BaSrZrSnO6 (space group P4/nmm) by MACE-MPA-0 (machine-learned potential) → formation energy -2.85 eV/atom
tetragonal Zn₄P₂S (space group P4/mmm) by r2SCAN (remark: doubtful: it includes the strain energy of another functional's geometry) → formation energy -0.04 eV/atom
cubic W₁₅Co (space group Pm3̄m) by PBE (remark: doubtful: it includes the strain energy of another functional's geometry) → formation energy 0.09 eV/atom
trigonal TaNb₃S₄Se₄ (space group P3m1) by PBE+D3(BJ) → formation energy -0.99 eV/atom
tetragonal ordered W₀.₅Mo₀.₅O₃ (space group P4/mmm) by LDA (remark: doubtful: it includes the strain energy of another functional's geometry) → formation energy -2.34 eV/atom
hexagonal TaBaSe₂ (space group P6̄m2) by PET-OMAD-S (machine-learned potential) → formation energy -0.69 eV/atom
CsCuO (space group Cmcm) by PBE → formation energy -0.94 eV/atom
hexagonal Cu₃Sn (space group P6₃/mmc) by PET-OMat-S (machine-learned potential) → formation energy -0.01 eV/atom; vs measured: Cu3Sn (phase not stated): formation enthalpy -8 kcal/mol
monoclinic RuRhCo₂ (space group P2/m) by MACE-MPA-0 (machine-learned potential) → formation energy 0.32 eV/atom
quadruple perovskite CaCu₃Mn₄O₁₂ by WC (remark: doubtful: it includes the strain energy of another functional's geometry) → formation energy -1.67 eV/atom
rhombohedral MgZn₅S₆ (space group R3) by PBEsol → formation energy -0.91 eV/atom
cubic CdGa₂S₄ (space group Fd3̄m) by PET-MAD-S 1.6+D3(BJ) (machine-learned potential) → formation energy -0.82 eV/atom
Ga2AlBAs4 (space group Pm) by PBEsol → formation energy -0.14 eV/atom
trigonal Co₃Ni₂Ru (space group P3̄m1) by SevenNet-l3i5 (machine-learned potential) → formation energy 0.03 eV/atom
ThPt2 (space group Fd-3m) by PBEsol → formation energy -1.01 eV/atom
ferroelectric orthorhombic ZrO₂ by LDA (remark: doubtful: it includes the strain energy of another functional's geometry) → formation energy -3.84 eV/atom; vs measured: ZrO2 (baddeleyite, P21/c): formation enthalpy -1100.6 kJ/mol (298 K)
rhombohedral HfNb₃WC₅ (space group R3m) by PET-MAD-S 1.6 (machine-learned potential) → formation energy -0.62 eV/atom
orthorhombic perovskite SrSnO₃ (space group Pnma) by r2SCAN (remark: doubtful: it includes the strain energy of another functional's geometry) → formation energy -2.51 eV/atom
trigonal Ga₃P₂As (space group P3m1) by MS2 (remark: doubtful: it includes the strain energy of another functional's geometry) → formation energy -0.38 eV/atom
CuSn3O4 (space group P4mm) by MACE-MPA-0 (machine-learned potential) (remark: doubtful: it includes the strain energy of another functional's geometry) → formation energy -1.19 eV/atom
orthorhombic AuInSnO₄ (space group Pmc2₁) by PBEsol (remark: doubtful: it includes the strain energy of another functional's geometry) → formation energy -1.12 eV/atom
tetragonal Cs₂AgSbI₆ (space group P4/mmm) by LDA (remark: doubtful: it includes the strain energy of another functional's geometry) → formation energy -1.05 eV/atom
cubic Pd₃Al₇ (space group Im3̄m) by MACE-MPA-0 (machine-learned potential) → formation energy -0.54 eV/atom
tetragonal Fe₃SSe₂ (space group P4/nmm) by r2SCAN (remark: doubtful: it includes the strain energy of another functional's geometry) → formation energy -0.11 eV/atom
Fe5Rh4Cu (space group P4/m) by MACE-MPA-0 (machine-learned potential) → formation energy 0.01 eV/atom
orthorhombic TiNbSe₄ (space group Cmmm) by PBEsol → formation energy -0.84 eV/atom
ZnSiSb2 (space group R3m) by revPBE (remark: doubtful: it includes the strain energy of another functional's geometry) → formation energy 0.07 eV/atom
tetragonal Mo₆PtAl (space group P4̄m2) by LAK (remark: doubtful: it includes the strain energy of another functional's geometry) → formation energy -0.13 eV/atom
rhombohedral AgInTe₂ (space group R3m) by MACE-MPA-0 (machine-learned potential) → formation energy -0.27 eV/atom; vs measured: AgInTe2 (I-42d): formation enthalpy -123 kJ/mol
hexagonal NiAgSn₂Al₂ (space group P6̄m2) by PBEsol (remark: doubtful: it includes the strain energy of another functional's geometry) → formation energy 0.06 eV/atom
orthorhombic ScSr₂BiO₆ (space group Imm2) by SevenNet-0 (machine-learned potential) → formation energy -2.42 eV/atom
cubic InAuPdBi (space group F4̄3m) by LDA → formation energy 0.12 eV/atom